Simulation summary

With phonons at Γ and the response to a field (r2SCAN+rVV10), we obtain for V2O5 (P4/n) (temperature: 900, bands: hse06, carriers: electrons, doping: 19) an ε_static as supplied to AMSET of 30.9 and an effective POP energy of 90 meV. With phonons at Γ and the response to a field (r2SCAN+rVV10), we obtain for SbSiTe3 (R-3) (temperature: 600, bands: hse06, carriers: holes, doping: 19) an ε_static as supplied to AMSET of 33.5 and an effective POP energy of 17 meV. With phonons at Γ and the response to a field (r2SCAN), we obtain for Rb4Zn6Ga4SnSb12 (I-43m) (temperature: 600, bands: hse06, carriers: holes, doping: 19) an ε_static as supplied to AMSET of 16.5 and an effective POP energy of 13 meV. With phonons at Γ and the response to a field (r2SCAN+rVV10), we obtain for GeSbTe3 (Pc) an ε_static as supplied to AMSET of 22.2 and an effective POP energy of 11 meV. Calculations on ZnAs2 (P2_1/c) with phonons at Γ and the response to a field (r2SCAN) yield an ε_static as supplied to AMSET of 12.8 and an effective POP energy of 22 meV. With phonons at Γ and the response to a field (r2SCAN+rVV10), we obtain for RbAu (Fm-3m) (temperature: 300, bands: hse06, carriers: holes, doping: 19) an ε_static as supplied to AMSET of 5.9 and an effective POP energy of 11 meV. Calculations on BiSiTe3 (R-3) (temperature: 900, bands: hse06, carriers: holes, doping: 19) with phonons at Γ and the response to a field (r2SCAN+rVV10) yield an ε_static as supplied to AMSET of 25.0 and an effective POP energy of 15 meV. With phonons at Γ and the response to a field (r2SCAN+rVV10), we obtain for Ba2AuP (Fm-3m) (temperature: 600, carriers: holes, doping: 19) an ε_static as supplied to AMSET of 31.5 and an effective POP energy of 26 meV. With phonons at Γ and the response to a field (r2SCAN), we obtain for CuPt-ordered GaAs0.5P0.5 an ε_static as supplied to AMSET of 12.3 and an effective POP energy of 42 meV. With phonons at Γ and the response to a field (r2SCAN), we obtain for Co2Si-type Sr2Ge an ε_static as supplied to AMSET of 25.0 and an effective POP energy of 17 meV. Calculations on ZnIr2Se4 (Fd-3m) (temperature: 600, bands: hse06, carriers: electrons, doping: 19) with phonons at Γ and the response to a field (r2SCAN+rVV10) yield an ε_static as supplied to AMSET of 13.4 and an effective POP energy of 18 meV. With phonons at Γ and the response to a field (r2SCAN), we obtain for Ra2SiSb4 (I-42d) (temperature: 300, bands: hse06, carriers: electrons, doping: 19) an ε_static as supplied to AMSET of 19.4 and an effective POP energy of 10 meV. Calculations on CdIn6As4Se4 (F-43m) (temperature: 600, bands: hse06, carriers: holes, doping: 19) with phonons at Γ and the response to a field (r2SCAN+rVV10) yield an ε_static as supplied to AMSET of 13.5 and an effective POP energy of 24 meV. With phonons at Γ and the response to a field (r2SCAN+rVV10), we obtain for SnTe (Pnma) (temperature: 300, bands: hse06, carriers: holes, doping: 19) an ε_static as supplied to AMSET of 38.1 and an effective POP energy of 17 meV. Calculations on CaAg2GeTe4 (I-42m) (temperature: 900, bands: hse06, carriers: holes, doping: 19) with phonons at Γ and the response to a field (r2SCAN) yield an ε_static as supplied to AMSET of 10.9 and an effective POP energy of 19 meV. With phonons at Γ and the response to a field (r2SCAN+rVV10), we obtain for SrPb3Se4 (Pm-3m) (temperature: 900, bands: hse06, carriers: electrons, doping: 19) an ε_static as supplied to AMSET of 153.2 and an effective POP energy of 18 meV. With phonons at Γ and the response to a field (r2SCAN+rVV10), we obtain for SnGe2Te3 (P3m1) (temperature: 900, bands: hse06, carriers: electrons, doping: 19) an ε_static as supplied to AMSET of 121.2 and an effective POP energy of 18 meV. Calculations on Sr2AuBi (Fm-3m) (temperature: 600, bands: hse06, carriers: electrons, doping: 19) with phonons at Γ and the response to a field (r2SCAN+rVV10) yield an ε_static as supplied to AMSET of 32.6 and an effective POP energy of 14 meV. With phonons at Γ and the response to a field (r2SCAN+rVV10), we obtain for MgSb2Te4 (R-3m) an ε_static as supplied to AMSET of 72.3 and an effective POP energy of 19 meV. With phonons at Γ and the response to a field (r2SCAN+rVV10), we obtain for Si2Te3 (P1) (temperature: 900, bands: hse06, carriers: electrons, doping: 19) an ε_static as supplied to AMSET of 8.3 and an effective POP energy of 25 meV. Calculations on InS (Pnnm) (temperature: 600, bands: hse06, carriers: electrons, doping: 19) with phonons at Γ and the response to a field (r2SCAN) yield an ε_static as supplied to AMSET of 13.7 and an effective POP energy of 32 meV. Calculations on GaAsSe (R-3m) (temperature: 600, bands: hse06, carriers: electrons, doping: 19) with phonons at Γ and the response to a field (r2SCAN+rVV10) yield an ε_static as supplied to AMSET of 9.9 and an effective POP energy of 26 meV. With phonons at Γ and the response to a field (r2SCAN+rVV10), we obtain for LaAsSe (Pnma) (temperature: 600, bands: hse06, carriers: holes, doping: 19) an ε_static as supplied to AMSET of 17.8 and an effective POP energy of 22 meV. Calculations on stannite Cu2HgSiTe4 (I-42m) (temperature: 600, bands: hse06, carriers: electrons, doping: 19) with phonons at Γ and the response to a field (r2SCAN) yield an ε_static as supplied to AMSET of 17.4 and an effective POP energy of 12 meV.